DFT results

amorphous InZnO_x (In/Zn = 2/1), 48 In atoms, pristine, quenched model 7
functional: r²SCAN
remark: not checked against measurements; a learned potential made the glass
initial-state ΔBE(In 1s), avg. of the 4 atoms bonded to 4 O vs. avg. of all In: 0.33 eV
initial-state ΔBE(In 1s), avg. of the 21 atoms bonded to 5 O vs. avg. of all In: -0.03 eV
initial-state ΔBE(In 1s), avg. of the 23 atoms bonded to 6 O vs. avg. of all In: -0.03 eV